CaMg₃Ni₂H₈ in C2/c, No. 15
functional: r2SCAN+rVV10
electron effective mass in the lightest direction: 0.92 m_0
electron effective mass in the heaviest direction: 1.67 m_0
DOS effective mass of electrons m_de: 1.41 m_0
energy separation to the next conduction band at the CBM: 0.90 eV
smallest splitting between the lowest and next conduction bands near the conduction band minimum: 0.43 eV
energy of the lowest opposite-spin conduction state above the conduction band minimum: 0.00 eV

YCuSeS in P3m1, No. 156
functional: r2SCAN meta-GGA
electron effective mass in the lightest direction: 0.646 m_0
electron effective mass in the heaviest direction: 7.399 m_0
DOS effective mass of electrons m_de: 3.353 m_0
energy separation to the next conduction band at the CBM: 2.02 eV
lowest hole effective mass in any crystal direction: 0.602 m_0
m_h* along the heaviest direction: 1.091 m_0

chalcopyrite CaGeN₂
functional: a calculation of effective masses (r2SCAN on LDA's structure, without spin-orbit coupling)
electron effective mass in the lightest direction: 0.31 m_0
electron effective mass in the heaviest direction: 0.37 m_0
DOS effective mass of electrons m_de: 0.34 m_0
energy separation to the next conduction band at the CBM: 1.02 eV
smallest splitting between the lowest and next conduction bands near the conduction band minimum: 0.91 eV
mean hole effective mass m_h*: 0.96 m_0

ScGeTe₃ in R3̄, No. 148
functional: r2SCAN meta-GGA
electron effective mass in the lightest direction: 0.51 m_0
DOS effective mass of electrons m_de: 3.30 m_0
energy separation to the next conduction band at the CBM: 0.77 eV
smallest splitting between the lowest and next conduction bands near the conduction band minimum: 0.69 eV
lowest hole effective mass in any crystal direction: 0.33 m_0
m_h* along the heaviest direction: 1.64 m_0

ZrIBr in Pnma, No. 62
functional: r2SCAN+rVV10
electron effective mass in the lightest direction: 0.418 m_0
electron effective mass in the heaviest direction: 28.769 m_0
DOS effective mass of electrons m_de: 6.414 m_0
energy separation to the next conduction band at the CBM: 0.00 eV
lowest hole effective mass in any crystal direction: 0.829 m_0
m_h* along the heaviest direction: 1.359 m_0

RaCd₂As₂ in I4/mmm, No. 139
functional: r2SCAN meta-GGA
electron effective mass in the lightest direction: 0.17 m_0
electron effective mass in the heaviest direction: 0.24 m_0
DOS effective mass of electrons m_de: 0.22 m_0
energy separation to the next conduction band at the CBM: 0.46 eV
smallest splitting between the lowest and next conduction bands near the conduction band minimum: 0.37 eV
lowest hole effective mass in any crystal direction: 0.08 m_0

MgGe₂As₂S₂ in P3̄m1, No. 164
functional: r2SCAN+rVV10
electron effective mass in the lightest direction: 0.27 m_0
electron effective mass in the heaviest direction: 0.57 m_0
DOS effective mass of electrons m_de: 1.28 m_0
energy separation to the next conduction band at the CBM: 0.82 eV
smallest splitting between the lowest and next conduction bands near the conduction band minimum: 0.60 eV
energy of the lowest opposite-spin conduction state above the conduction band minimum: 0.00 eV

NaTlCr₂O₈ in I4̄, No. 82
functional: r2SCAN meta-GGA
electron effective mass in the lightest direction: 0.79 m_0
electron effective mass in the heaviest direction: 1.04 m_0
DOS effective mass of electrons m_de: 0.84 m_0
energy separation to the next conduction band at the CBM: 1.85 eV
smallest splitting between the lowest and next conduction bands near the conduction band minimum: 1.75 eV
lowest hole effective mass in any crystal direction: 2.80 m_0

LiMg₄Sb₃ in R3̄m, No. 166
functional: r2SCAN meta-GGA
electron effective mass in the lightest direction: 0.21 m_0
electron effective mass in the heaviest direction: 1.37 m_0
DOS effective mass of electrons m_de: 1.02 m_0
energy separation to the next conduction band at the CBM: 0.72 eV
smallest splitting between the lowest and next conduction bands near the conduction band minimum: 0.30 eV
lowest hole effective mass in any crystal direction: 0.16 m_0

aluminium arsenate in I4₁md, No. 109
functional: DFT (PBE)
electron effective mass in the lightest direction: 0.29 m_0
electron effective mass in the heaviest direction: 0.31 m_0
DOS effective mass of electrons m_de: 0.29 m_0
energy separation to the next conduction band at the CBM: 2.74 eV
smallest splitting between the lowest and next conduction bands near the conduction band minimum: 2.66 eV
lowest hole effective mass in any crystal direction: 1.27 m_0

zirconium(II) chloride in P6₃/mmc, No. 194
functional: a calculation of effective masses (r2SCAN on HSE06+D3's structure, without spin-orbit coupling)
electron effective mass in the lightest direction: 0.68 m_0
electron effective mass in the heaviest direction: 0.82 m_0
DOS effective mass of electrons m_de: 2.34 m_0
energy separation to the next conduction band at the CBM: 0.55 eV
smallest splitting between the lowest and next conduction bands near the conduction band minimum: 0.33 eV
mean hole effective mass m_h*: 0.69 m_0

zinc phosphorus triselenide in R3̄, No. 148
functional: r2SCAN meta-GGA
electron effective mass in the lightest direction: 0.15 m_0
electron effective mass in the heaviest direction: 0.74 m_0
DOS effective mass of electrons m_de: 0.25 m_0
energy separation to the next conduction band at the CBM: 0.77 eV
smallest splitting between the lowest and next conduction bands near the conduction band minimum: 0.69 eV
lowest hole effective mass in any crystal direction: 0.50 m_0

MgAl₃Te₄I in P3m1, No. 156
functional: r2SCAN+rVV10
electron effective mass in the lightest direction: 0.29 m_0
electron effective mass in the heaviest direction: 3.18 m_0
DOS effective mass of electrons m_de: 1.98 m_0
energy separation to the next conduction band at the CBM: 0.11 eV
smallest splitting between the lowest and next conduction bands near the conduction band minimum: 0.04 eV
energy of the lowest opposite-spin conduction state above the conduction band minimum: 0.00 eV

Tl₂HgHfSe₄ in C2/c, No. 15
functional: r2SCAN meta-GGA
electron effective mass in the lightest direction: 0.23 m_0
electron effective mass in the heaviest direction: 6.94 m_0
DOS effective mass of electrons m_de: 1.78 m_0
energy separation to the next conduction band at the CBM: 0.39 eV
smallest splitting between the lowest and next conduction bands near the conduction band minimum: 0.28 eV
energy of the lowest opposite-spin conduction state above the conduction band minimum: 0.00 eV

LiSrSb in P6̄m2, No. 187
functional: r2SCAN meta-GGA
electron effective mass in the lightest direction: 0.51 m_0
electron effective mass in the heaviest direction: 0.847 m_0
DOS effective mass of electrons m_de: 1.492 m_0
energy separation to the next conduction band at the CBM: 3.20 eV
lowest hole effective mass in any crystal direction: 0.317 m_0
m_h* along the heaviest direction: 0.767 m_0